Simulation summary

transition state for the gas-phase ligand-exchange reaction Ta(CH3)3Cl2 + GeH4 → TaH(CH3)3Cl + GeH3Cl, singlet-state reaction by ωB97X-D3(BJ) => imag. freq. (abs. value) 188 cm^-1, Ta–Ge distance for the extra bond between the two reactants 3.34 Å, Mayer bond order of the extra tantalum–germanium bond connecting the two reactant fragments 0.17, net charge of the first reactant fragment from Hirshfeld population analysis -0.05 e
gaseous GaMe2(hfac), name: (hexafluoroacetylacetonato)dimethylgallium by G0W0@ωB97X-D3(BJ)//ωB97X-D3(BJ) (remark: not checked against measurements) => binding energy of occupied level 8 counted down from the HOMO, degenerate levels counted once 15.2 eV, binding energy of occupied level 9 counted down from the HOMO, degenerate levels counted once 15.6 eV, binding energy of occupied level 10 counted down from the HOMO, degenerate levels counted once 15.7 eV, binding energy of occupied level 11 counted down from the HOMO, degenerate levels counted once 16.2 eV, binding energy of occupied level 12 counted down from the HOMO, degenerate levels counted once 16.3 eV, binding energy of occupied level 13 counted down from the HOMO, degenerate levels counted once 17.1 eV